Calculated properties

La5Y2In in Fmm2 was studied in r2SCAN, where its nearest neighbours (La–La) equals 3.22 Å, its nearest neighbours (Y–In) equals 3.27 Å and its nearest neighbours (La–In) equals 3.57 Å.

Cs2KCd2Br7 in I4/mmm was studied in r²SCAN+rVV10 shifted to the HSE06 gap, where its onset of direct absorption at 1 per μm equals 3.17 eV, its theoretical onset above band gap equals 0.47 eV, its onset of direct absorption at 10 per μm equals 4.93 eV, its direct absorption at 589 nm equals 0.00 per μm and its efficiency of an ideal solar cell 0.5 μm thick by direct absorption equals 2.4 %.

AlB2-type ErSi2 was studied in r2SCAN, where its permittivity at 633 nm (ε1) equals -20 and its permittivity at 633 nm (ε2) equals 26.

Within r2SCAN, Sc4NiGa in C2/c is found to have a nearest neighbours (Sc–Ni) of 2.64 Å and a nearest neighbours (Sc–Ga) of 2.89 Å.

Within r2SCAN, CaCrCuAs2 in I-4m2 is found to have a permittivity at 633 nm (ε1) of 6.9 and a permittivity at 633 nm (ε2) of 9.1.

La3C3Cl2 in P21/c was studied in r2SCAN, where its states at the Fermi level equals 0.32 per eV per atom.

HoErO2(CN2) in P3m1 was studied in r²SCAN shifted to the HSE06 gap, where its refractive index at 589 nm (across c) equals 1.86 and its refractive index at 589 nm (along c) equals 2.22.

Within r2SCAN, HfZrTiNi2Pd2As4 in Pm is found to have a resistivity times mean free path along worst axis of 192 ×10⁻¹⁶ Ω m².

Within r2SCAN, SrCu2(TeO3)2Cl2 in P21 is found to have a gap slope with pressure of -30.0 meV/GPa, a theoretical gap slope with log volume of 1.52 eV, a theoretical least direct gap slope with log volume of 1.80 eV, a log moment slope with log volume of 0.09 and a hydrostatic bulk modulus of 50.6 GPa.

Within r2SCAN, Rb3Ac3ZrO8 in R-3m is found to have a hole mass (in the ab plane) of 0.99 m_e and a hole mass (along c) of 4.2 m_e.

Sr2ZnBiP in Cmc21 was studied in HSE06, where its theoretical least direct gap equals 0.26 eV, its theoretical band gap with spin-orbit coupling equals 0.10 eV and its theoretical least direct gap with spin-orbit coupling equals 0.16 eV.

TiTa5Nb6 in Immm was studied in r2SCAN, where its mean Bader basin volume (Ti) equals 11.8 Å³, its mean Bader basin volume (Ta) equals 19.3 Å³ and its mean Bader basin volume (Nb) equals 17.9 Å³.